1. gaseous Mo(CO)(PF3)⁻, doublet, anion of: carbonyl(trifluorophosphine)molybdenum: ωB97X-D3(BJ) Mo–C interatomic distance 1.861 Å, Mo–P interatomic distance 2.144 Å, θ(C–Mo–P) 82 degrees
2. gaseous Mo(CO)5(PF3), name: pentacarbonyl(trifluorophosphine)molybdenum: ωB97X-D3(BJ) central atom–ligand distance d(Mo–C) 2.054 Å, Mo–P interatomic distance 2.339 Å, θ_min(C–Mo–C) 90 degrees, largest angle subtended at Mo by two C atoms 180 degrees, smallest ∠(C–Mo–P) 89 degrees, widest angle at molybdenum between Mo–C and Mo–P bonds 179 degrees
3. gas-phase ligand exchange Mo(CH2CHCH2)Cp(CO)2 + Si2H6 → MoHCp(CO)2 + CH2CHCH2SiH2SiH3: ωB97X-D3(BJ) distance between the Mo and C atoms of the reacting bond in the first reactant 2.20 Å, Mayer's bond order for the reacting molybdenum-carbon bond in the first-listed reactant 1.98, Hirshfeld charge q_Mo in reactant 1 0.38 e, separation between the Si and H atoms of the second reactant's reacting bond 1.49 Å, Mayer bond order in reactant 2 of the Si–H bond involved in the reaction 0.95, Hirshfeld atomic charge of Si at the reaction center in reactant 2 0.2 e
4. gaseous MoMeF3⁻, quartet, anion of: trifluoro(methyl)molybdenum: ωB97X-D3(BJ) Mo–C interatomic distance 2.143 Å, shortest Mo–F bond length (central atom to ligand) 1.971 Å, largest Mo–F separation between centre and ligand 1.982 Å, smallest ∠(C–Mo–F) 87 degrees, widest angle at molybdenum between Mo–C and Mo–F bonds 110 degrees, θ_min(F–Mo–F) 85 degrees
5. gaseous Mo(C6H6)2, name: bis(benzene)molybdenum: ωB97X-D3(BJ) central atom–ligand distance d(Mo–C) 2.262 Å, C6H6-Mo-C6H6 angle 180 degrees
6. gaseous MoEt⁻, quintet, anion of: ethylmolybdenum: ωB97X-D3(BJ) central atom–ligand distance d(Mo–C) 2.160 Å
7. intermediate of the gas-phase ligand exchange MoH2Cp2 + Al(CH3)3 → MoH2(CH3)Cp + Al(CH3)2Cp, singlet, both breaking and forming bonds present: ωB97X-D3(BJ) Mo-C bond length (bond that breaks during the reaction) 2.41 Å, Mayer bond order for the molybdenum–carbon bond that undergoes cleavage in the reaction 0.85, Al-C bond length (bond that breaks during the reaction) 2.09 Å, Mayer bond order for the aluminum–carbon bond that undergoes cleavage in the reaction 0.61, Mo–C separation for the bond created by the reaction 2.30 Å, MBO of the Mo–C bond that forms in the reaction 0.58
8. transition state of the gas-phase protolysis MoH2Cp2 + N2H4 → MoH2(NH2NH)Cp + CpH, reaction path with 2S+1 = 1: ωB97X-D3(BJ) Mo-C distance (breaking bond) 2.83 Å, breaking-bond Mo-C MBO 0.44, H-N distance (breaking bond) 1.37 Å, breaking-bond H-N MBO 0.33, forming Mo–N bond length 2.06 Å, forming-bond Mo-N Mayer BO 1.11